Calculated properties

[HSE06 ΔSCF on r2SCAN+rVV10 geometries] hydroxylated anatase TiO2(001), with 4.7 terminal OH per nm², surface O atom (bonded to 2 Ti, and to Ti of the adsorbate; 1.0 Å below the adsorbate-free surface's top heavy atom) beside the adsorbed product of the step O-TiCl3* + H2O → O-TiCl2(OH)* + HCl (earlier: TiCl4 binds at O-H and loses Cl as HCl), coverage 0.78 per nm² (remark: its lab check passed, but had no case like this; the real surface's full reconstruction is left out; the product may have lower forms): O 1s binding energy (referenced to the vacuum level of the adsorbate-free surface, calibrated to one measured line) = 535.75 eV, oxygen 1s core-electron binding energy shift (ΔCEBE) from the same level in the substrate = 0.00 eV
[PBEsol ΔSCF on r2SCAN+rVV10 geometries] non-crystalline SiO2 carrying 4.1 OH per nm² of surface, surface O atom (bonded to Si, and to Mo of the adsorbate; 0.5 Å below the adsorbate-free surface's top heavy atom; one of 2 alike) beside the adsorbed product of the step O-H* + O-MoOCl3* → (O)2MoOCl2* + HCl (earlier: MoOCl4 binds at O-H and loses Cl as HCl), coverage 0.69 × 10¹⁴ cm⁻² (remark: its lab check passed, but had no case like this; one small patch, and a learned potential made the glass; the surface is metastable, as it has a lower form; the product may have lower forms): O 1s binding energy (referenced to the vacuum level of the adsorbate-free surface, calibrated to one measured line) = 537.78 eV, oxygen 1s core-electron binding energy shift (ΔCEBE) from the same level in the substrate = -0.38 eV
[HSE06 ΔSCF on r2SCAN+rVV10 geometries] bare (001) surface of monoclinic HfO2, O atom (bonded to H and C, and to 2 Hf of the surface; donating an H bond to O) of intact adsorbed MeOH, coverage 0.95 × 10¹⁴ cm⁻² (remark: its lab check passed, but had no case like this; the surface is metastable, as it has a lower form; at best metastable, as a reacted form is lower): O 1s binding energy (referenced to the vacuum level of the adsorbate-free surface, calibrated to one measured line) = 539.41 eV, oxygen 1s core-electron binding energy shift (ΔCEBE) from the same level in the substrate = 3.36 eV
[RPBE ΔSCF on r2SCAN+rVV10 geometries] bare Mo(110) surface, O atom (bonded to H and C, and to Mo of the surface) of intact adsorbed tBuCOOH, coverage 0.89 × 10¹⁴ cm⁻² (remark: its lab check passed, but had no case like this): E_B(O 1s) (E_F = 0, calibrated to one experimental line) = 533.39 eV
[PBEsol ΔSCF on r2SCAN+rVV10 geometries] bare Ir(111) surface, O atom (bonded to Mo) of intact adsorbed MoO2Cl2, coverage 0.98 × 10¹⁴ cm⁻² (remark: its lab check passed, but had no case like this; partly dissociated, with a bond stretched by over 18%; at best metastable, as a reacted form is lower): E_B(O 1s) (E_F = 0, calibrated to one experimental line) = 529.67 eV
[PBEsol ΔSCF on r2SCAN+rVV10 geometries] non-crystalline InGaZnO4 carrying 6.9 OH per nm² of surface, surface O atom (bonded to 2 Zn, and to B of the adsorbate; accepting an H bond from O; 1.2 Å below the adsorbate-free surface's top heavy atom) beside intact adsorbed BCl3, coverage 0.86 × 10¹⁴ cm⁻² (remark: its lab check passed, but had no case like this; one small patch, and a learned potential made the glass; the surface is metastable, as it has a lower form; a bond of the surface opens): O 1s binding energy (referenced to the vacuum level of the adsorbate-free surface, calibrated to one measured line) = 536.07 eV, oxygen 1s core-electron binding energy shift (ΔCEBE) from the same level in the substrate = 1.42 eV
[PBEsol ΔSCF on r2SCAN+rVV10 geometries] pristine α-Al2O3(0001), surface O atom (bonded to 2 Al, and to Si of the adsorbate; 0.2 Å above the adsorbate-free surface's top heavy atom) beside intact adsorbed SiH2I2, coverage 0.73 × 10¹⁴ cm⁻² (remark: its lab check passed, but had no case like this; at best metastable, as a reacted form is lower): O 1s binding energy (referenced to the vacuum level of the adsorbate-free surface, calibrated to one measured line) = 537.30 eV, oxygen 1s core-electron binding energy shift (ΔCEBE) from the same level in the substrate = 1.84 eV
[RPBE ΔSCF on r2SCAN+rVV10 geometries] bare Rh(111) surface, O atom (bonded to C, and to 2 Rh of the surface) of intact adsorbed HCHO, coverage 1.01 × 10¹⁴ cm⁻²: E_B(O 1s) (E_F = 0, calibrated to one experimental line) = 530.56 eV